Within DFT-r2SCAN, an ordered alloy formed by replacing 1 out of every 8 Ti atoms with Zr in titanium nitride in Fm-3m, no. 225 (neutral Ti7ZrN8 cell of symmetry Fm-3m, in tension along [100], other stresses relaxed) is found to have a true stress at 15% elongation of 32.6 GPa, a true stress at 17.5% elongation of 31.9 GPa and a true stress at 20% elongation of 30.8 GPa.

Within DFT-PBEsol, an ordered alloy formed by replacing 1 out of every 16 Cu atoms with Mn in copper in Fm-3m, no. 225 (neutral Im-3m Cu<sub>15</sub>Mn cell, [110] uniaxial tensile loading, all other stresses relaxed to zero) is found to have a true stress at 1% elongation of 1.45 GPa, a true stress at 2.5% elongation of 3.19 GPa, a true stress at 5% elongation of 4.95 GPa, a true stress at 6.2% elongation of 5.31 GPa, a true stress at 7.5% elongation of 5.39 GPa and a true stress at 8.1% elongation of 5.35 GPa.

An ordered alloy formed by replacing 1 out of every 16 Ru atoms with Co in ruthenium in P6<sub>3</sub>/mmc, no. 194 (charge-neutral Ru<sub>15</sub>Co cell with P-6m2 symmetry, under [0001] uniaxial tensile stress, remaining stresses zero) was studied in DFT-PBEsol (remark: may be of another magnetic state), where its true stress at 10.4% elongation equals 43.6 GPa, its true stress at 10.8% elongation equals 43.5 GPa, its true stress at 11% elongation equals 43.1 GPa, its true stress at 11.2% elongation equals 43.3 GPa, its true stress at 11.6% elongation equals 42.7 GPa and its true stress at 11.9% elongation equals 42.8 GPa.